Simulation summary

rev-vdW-DF2 run on interstitially dissolved C in the subsurface region of CoAl(110) terminated by Al and Co, 1.5 C atoms/nm², most stable site up to 2.15 Å deep (remark: this method missed its lab check on pure metals) finished: ΔE_abs of C vs. gas-phase CH4 − 2 H2 (negative = exothermic) = 2.20 eV, energy with respect to surface-adsorbed C = 0.61 eV
RPBE on r2SCAN+rVV10 geometries run on 1T-SnS2 monolayer, free-standing, with adjacent upper-face and lower-face S vacancies at minimum separation and one Li atom (remark: not checked against measurements) finished: activation energy for penetration of the sheet from the site where it lands = 1.20 eV
ωB97M-V//ωB97X-D3(BJ) run on product complex for the gas-phase abstraction reaction TiI4 + SiH3 → TiI3 + SiH3I, doublet (remark: not checked against measurements) finished: H(298 K) − ΣH(free reactants, 298 K) = -168.7 kJ/mol
rev-vdW-DF2//r2SCAN+rVV10 run on ZnF2(110) surface, reaction Zn(CH3)* + F* + Al(CH3)3(g) → Zn(CH3)2* + AlF(CH3)2(g) at a top Zn atom (originally bonded to 5 F), 1.65 nm² cell (remark: not checked against measurements; a state may be metastable) finished: reaction energy for uptake of the ligand = 0.56 eV
HSE06-D3(BJ)//r2SCAN+rVV10 with a ωB97M-V cluster correction run on Si(100)-(2×1), with one NH2 and one H on each dimer, and every NH2 on the same side of the row, etch step (*Si)2(*SiH)Si(NH2) + HF(g) → (*Si)2(*SiH)SiF + NH3(g) (HF replacing NH2), 1.18 nm² cell (remark: not checked against measurements) finished: adsorption energy ΔE_ads of the unreacted species (more negative = more strongly bound) = -0.69 eV, ΔE (separated reactants → separated products) = -0.81 eV, ΔE (separated reactants → adsorbed products) = -1.15 eV, E_des of the gaseous product = 0.34 eV
r2SCAN+rVV10 run on HBr adsorbed on bare RuAl(110), coverage 1.00 per nm², reacted: split into Br (on Al and Ru) and H (on Ru), 1 Br-H bond opened (remark: this method missed its lab check; other products may be lower) finished: energy of reactive adsorption from the gas phase, negative for exothermic adsorption = -2.71 eV
TASK on r2SCAN geometries run on O-doped GaN (P63mc, 2.08% of N sites substituted, 9.2×10²⁰ cm⁻³), periodic array of neutral dopants, at the undoped r2SCAN lattice, no spin-orbit coupling (remark: not checked against measurements) finished: band velocity at EF normalised to the undoped value after correction for band folding by the dopant array = 0.99, Bloch spectral weight of the unfolded band at the Fermi level EF = 91 %, O contribution to the band at the Fermi level = 2.8 %, percentage contribution of the replaced atom to the undoped band at the Fermi level = 1.3 %
DFT-PBEsol run on fcc Ir in Fm-3m, Fe on Ir's site (remark: it may have changed its form; this method missed its lab check) finished: formation energy relative to the unstrained crystal at -2% biaxial strain in the (111) plane = -230 meV
DFT-r2SCAN run on In2O3 with an amorphous structure, O atom (neighbours In at 2.02 Å (which has 4 O), In at 2.06 Å (6 O), In at 2.10 Å (5 O); 2.45 Å from the defect) at an O vacancy holding one H (charge +1; as H on metal; the missing O was bonded to 4 In; nearest metals In at 2.0 Å, In at 2.5 Å, In at 2.6 Å, In at 3.0 Å and In at 3.7 Å) (remark: such values missed their lab check; a learned potential made the glass) finished: NQCC C_Q for ¹⁷O = 4.84 MHz, η (EFG) = 0.34
transition-state theory on r2SCAN+rVV10 run on bare Ru(0001), reaction HfCp(NMe2)3 → Hf(C5H5)(NMe2)2* + NMe2* (HfCp(NMe2)3 = (cyclopentadienyl)tris(dimethylamido)hafnium) at a full inhibitor layer of bis(dimethylamino)dimethylsilane (bound by SiMe2(NMe2)2 → SiC6H17N2* + ½ H2; 1.9 per nm²), 1.57 nm² cell, gas at 10 Pa (remark: not checked against measurements; an unconfirmed saddle; the inhibitors move aside, over an unknown barrier; with estimated vibrations) finished: log10 of the pre-exponential factor for the reaction from the adsorbed state in s⁻¹ at 250 °C = 8.4, decadic logarithm of the rate coefficient in s⁻¹ for reaction out of the adsorbed state at 250 °C = -18.2
DFT-r2SCAN run on polar orthorhombic (Pca21) HfO2, (101) film at 0% biaxial strain, uniform polarization reversal through the tetragonal structure (remark: not checked against measurements) finished: ferroelectric switching barrier = 86.4 meV per formula unit, Ps along c (ΔP/2) = 52.1 μC/cm2
r2SCAN + SOC + Boltzmann transport with a constant relaxation time run on cubic intermetallic Li2MgPb in Fm-3m, r2SCAN structure (remark: the same calculation in r2SCAN missed its lab check on Hall coefficients for a constant mean free path; the mean Hall coefficient's sign depends on the scattering that is assumed) finished: low-field ordinary Hall constant at 295 K (positive if hole-like) = -4.93 ×10⁻¹⁰ m³/C